Simulation summary

[PBEsol+D3(BJ)] SnCaN2 [No. 166], neutral antisite Ca on the Sn sublattice (Ca(Sn)), 28-atom cell (remark: doubtful: the moment doesn't fit the electron count, so bands are partly filled on this k-mesh): total magnetic moment per cell = 0.743 μ_B, maximum atom-resolved spin moment = 0.084 μ_B
[DFT-HSE06] NpOSe [No. 129]: maximum atom-resolved spin moment = 3.098 μ_B
[MACE-MPA-0 (machine-learned potential)] Ni4CoSc5 (110) surface [No. 123], 8.8 Å film: surface energy γ = 1.22 J/m²
[DFT-PBEsol] Y2Ge [No. 157], neutral Ge vacancy (V(Ge)) (site 1 of 2), 27-atom cell, Y-rich: E_form = 1.11 eV
[DFT (LDA)] AlCoRhRu (11-20) surface [No. 156], 8.2 Å film: total magnetic moment per atom = 0.54 μ_B/atom
[DFT-PBEsol] Zn2HgSeTe2 [No. 6]: bulk modulus K = 50 GPa
[PET-MAD-S 1.6 (machine-learned potential)] RbFr2Sb [No. 194]: G_Hill = 5.14 GPa, Hill-averaged Young's modulus = 13.57 GPa, elastic stiffness c11 = 18.38 GPa, elastic stiffness c12 = 10.07 GPa, elastic stiffness c13 = 7.07 GPa, elastic stiffness c33 = 29.50 GPa
[MACE-MPA-0 (machine-learned potential)] CoFeTaTi [No. 216]: lowest zone-centre optic mode frequency (negative when imaginary) = 161.9 cm-1
[DFT-HSE06] AuMgCa2 (110) surface [No. 123], 5.1 Å film: computed band gap E_g = 0.00 eV
[PET-OMAD-S+D3(BJ) (machine-learned potential)] RhTeBr [No. 12], two-dimensional crystal, 1 layer: cleaving energy = 0.72 J/m²
[rev-vdW-DF2] Ru3WSiGe [No. 139]: computed band gap E_g = 0.00 eV
[DFT-r2SCAN] BaIrS2 [Cmcm]: formation energy = -1.30 eV per atom
[rVV10] SnGe3Te4 [No. 6], neutral Sn vacancy (V(Sn)), 32-atom cell: computed largest eigenvalue gap in the neighborhood of the Fermi level = 0.614 eV, computed occupied-unoccupied gap = 0.000 eV
[vdW-DF-C09] PtLu2 (001) surface [No. 62], 12.7 Å film: workfunction = 2.47 eV
[DFT-HSE06] Ti4CN3 (110) surface [No. 13], 7.6 Å film: computed band gap E_g = 0.00 eV
[DFT-r2SCAN] AlCo3Fe2 [No. 10]: total magnetic moment per atom = 1.67 μ_B/atom
[TM] Zn4RuSc2 [No. 129] (remark: doubtful: it includes the strain energy of another functional's geometry): formation energy = -0.38 eV per atom
[DFT-r2SCAN] ZnBe3O4 (100) surface [No. 121], 8.0 Å film: surface energy γ = 3.24 J/m²
[SG4] Ga6In2AsSb7 [No. 1], In-site Mg (Mg(In)) (site 2 of 2), 1 in 6: computed occupied-unoccupied gap = 0.000 eV
[HISS] InPd2Y2 (100) surface [No. 127], 15.3 Å film (remark: doubtful): electronic DOS in a window of about ±0.2 eV centered on the Fermi energy = 0.449 states/eV per atom
[DFT-r2SCAN] ZnPtSrBa (11-20) surface [No. 160], 4.4 Å film: electronic DOS in a window of about ±0.2 eV centered on the Fermi energy = 0.350 states/eV per atom
[DFT-PBEsol] PdZrGe (001) surface [No. 62], 11.5 Å film: workfunction = 3.68 eV
[WC] Al3Ga5N7P [No. 156], Ga-site In (In(Ga)) (site 3 of 5), 1 in 15 (remark: doubtful: it includes the strain energy of another functional's geometry): substitution energy = 1.19 eV
[DFT-HSE06] CuSrBaAsO [No. 6]: mean interatomic distance between barium and its 2 nearest neighbouring atoms = 2.764 Å, mean interatomic distance between strontium and its 2 nearest neighbouring atoms = 2.617 Å
[PET-OMat-S (machine-learned potential)] Ti3Se [No. 223]: formation energy = -0.41 eV per atom
[DFT-HSE06] Al2Cs2P2S (010) surface [No. 12], 9.9 Å film: computed minimum vertical band gap = 2.368 eV
[DFT-r2SCAN] Sn2InAg (110) surface [No. 123], 11.7 Å film: average nearest-neighbor distance ⟨d_NN⟩ = 3.005 Å, slab thickness between the outermost nuclei = 9.605 Å, minimum interatomic distance = 2.864 Å
[DFT-r2SCAN] HfZr2Ti5N4 [Pmm2], Nb substituting for Ti (site 4 of 4), 1 in 15: a-axis lattice constant = 3.136 Å, lattice parameter b = 7.381 Å, lattice parameter c = 7.147 Å, average of the 3 shortest interatomic distances from the doping site = 2.172 Å, change in average atomic volume = 0.336 %
[DFT-HSE06] Ca2LaZn3 [P4/mmm], (110) surface, 10.2 Å film: computed band gap E_g = 0.00 eV
[DFT-r2SCAN] Pd2GdSi (100) surface [No. 62], 11.0 Å film: computed band gap E_g = 0.00 eV
[GAM] Sn2Pd3S2 [No. 199], Sn-site Sb (Sb(Sn)), 1 in 8: substitution energy = 0.30 eV
[optB86b-vdW] TiAl2MgO6 [No. 146], O-site S (S(O)) (site 1 of 2), 1 in 24 (remark: doubtful: it includes the strain energy of another functional's geometry): substitution energy = 5.31 eV